Calculated properties

Within vdW-DF-cx, tetragonal HfO2(100) surface (slab thickness = 8.9 Å) is found to have a calculated lowest direct band-gap energy E_dir of 3.375 eV. Experiment gives bulk HfO2 (phase not stated) a smallest direct gap of 5.9 eV. Within DFT (PBEsol), BaSrGaVO6 (F-43m) is found to have an E_form of -2.61 eV per atom. TiRuRhAl (P4mm) was studied in DFT (r2SCAN), where its Poisson's ratio ν_H in the Hill approximation equals 0.282, its isotropic aggregate V_P equals 6.671 km/s, its isotropic aggregate V_S equals 3.679 km/s and its θ_D from elastic constants equals 507.5 K. Within DFT (PBEsol), Mg2TiGeO6 (R3) (remark: doubtful: it includes the strain energy of another functional's geometry) is found to have an excess enthalpy over a mechanical mixture of R-3 MgGeO3 and R-3 MgTiO3 of 25.27 meV per atom.